DFT results

- LaTaN3 (P21/c): r2SCAN volume 13.7 Å³/atom
- NPbSc3 (Pm-3m, no. 221): r2SCAN density 6.61 g/cm³, energy above competing phases 10 meV/atom, cohesive energy 5.13 eV/atom, states at Fermi level 0.62 per eV per atom
- tungsten disulfide (0001) deposited on hexagonal copper aluminum oxide (10-10): r2SCAN+rVV10 with HSE06 band edges valence offset (film less substrate) 0.668 eV, conduction offset (film less substrate) -1.33 eV
- Pn-3m Cu2O(110) on Pbcn CaB2O4(001): r2SCAN+rVV10 work of separation 0.778 J/m², shortest distance across 1.88 Å, interface dipole 1.87 eV
- Fm-3m Ag(110) on I41/amd NbBO4(110): r2SCAN+rVV10 (remark: this method failed a lab check: work of separation) work of separation 0.615 J/m²
- I-42d ZnCN2(110) on Fm-3m MgSe(100): r2SCAN+rVV10 with HSE06 band edges valence offset (film less substrate) -1.31 eV, conduction offset (film less substrate) 1.07 eV
- Pnnm Zr2Se(110) on F-43m BeTe(110): r2SCAN+rVV10 shortest distance across 2.58 Å, interface dipole -0.481 eV
- lead(001) deposited on molybdenum mononitride (0001): r2SCAN+rVV10 work of separation 1.40 J/m², work of adhesion (at most twice the metal's surface energy) 0.933 J/m², contact angle 0 degrees, spacing 1.75 Å